HSE06 gives the tetragonal Al5Ni2Zr(1 0 0) surface in I4/mmm (10.0 Å thick layer) a work function of 4.42 eV.

PBEsol predicts that the monoclinic RhTiCoSe4(0 1 0) surface in Cm (8.7 Å thick layer) has a work function of 4.88 eV.

HSE12s predicts that the tetragonal Ga2AgPtSr(1 0 0) surface in P4/nmm (8.8 Å thick layer) has a work function of 3.61 eV.

PBEsol predicts that the monoclinic AlPt6Y2(0 0 1) surface in C2/m (12.0 Å thick layer) has a work function of 4.78 eV.

MS1 gives the (110) surface of HfAgCuIn in F-43m (13.8 Å film) (remark: doubtful: the cells may differ in a second way, such as a distortion that only some of them made, so their differences needn't come from the stated change) a work function of 4.24 eV.

r²SCAN+SOC gives the monoclinic WTa2Zr2C5(1 0 0) surface in C2/m (18.4 Å thick layer) a work function of 4.27 eV.

HSE06 gives the tetragonal Mo3W2(1 1 0) surface in I4/mmm (4.4 Å thick layer) a work function of 4.56 eV.

r²SCAN+SOC gives the orthorhombic InAu5Pd6(0 0 1) surface in Immm (18.7 Å thick layer) a work function of 5.18 eV.